| formula | system | theory | remark | log10 of the equilibrium site occupancy (fraction of sites) by the intact molecule at 250 °C, neglecting reactions |
|---|---|---|---|---|
| a-SiO2 slab with 4.1 surface OH per nm² | tetrakis(ethylmethylamido)hafnium adsorbed, in-plane cell area 1.45 nm², pressure of the gas 10 Pa | transition-state theory on ωB97M-V//r2SCAN+rVV10 | not checked against measurements; one patch of a glass that a learned potential made; the slab has a lower form | -5.4 |